Computed values

Task: estimate the DD-PBE0 on HSE06 geometries result for La on Zr's site next to La on Zr's site in monoclinic ZrO2 in P21/c (charge -1, spin 1/2, about C1 symmetry, nucleus: O with 3 Zr at 2.06 to 2.15 Å, 2.56 Å from the atom with the most spin) (remark: this charge is never the stable one).
Answer: isotropic hyperfine parameter a for ¹⁷O -13.6 MHz, anisotropic ¹⁷O hyperfine coupling constant b (A∥ = a + 2b) -12.2 MHz and site spin magnetisation (Voronoi-cell integration) 0.071 electrons